Au2 In5 Sn3 [P1, triclinic] / r²SCAN+SOC (remark: doubtful: it includes the strain energy of another functional's geometry) / ΔE$_{mix}$ vs. Ccce AuSn$_{4}$ and Ccce AuIn$_{4}$: -13.69 meV atom⁻¹
Au2 In1 Sn7 [P1, triclinic] / r²SCAN+SOC (remark: doubtful: it includes the strain energy of another functional's geometry) / ΔE$_{mix}$ vs. Ccce AuSn$_{4}$ and Ccce AuIn$_{4}$: -5.054 meV atom⁻¹